At the LAK with a full core hole on r²SCAN geometries level, an O atom (of a hydroxyl; neighbours Ga at 1.84 Å (which has 4 O), Zn at 2.02 Å (5 O); H at 0.983 Å; 0.98 Å from the defect) at interstitial H (charge +1; as a hydroxyl; nearest metals Ga at 2.4 Å, Zn at 2.5 Å, In at 2.9 Å, Zn at 3.0 Å and Ga at 3.3 Å) in InGaZnO₄ (amorphous, quench rate = 3 K/ps) (remark: such values missed their lab check; a learned potential made the glass) shows a chemical shift of the O K absorption edge onset vs. the same atom with the defect absent of 2.32 eV and an O K-edge XAS spectral centroid relative to that of the same atom in the absence of the defect of 1.27 eV.